DFT results

Crystal; Space group; System; Functional; Result
Sn2MgO3; Pmn21; +1% biaxial strain in the (001) plane; LAK; theoretical band gap 1.7 eV
monoclinic Cd2Hg3ZnS6; No. 8; at 4 GPa; r2SCAN; volume 23 Å³/atom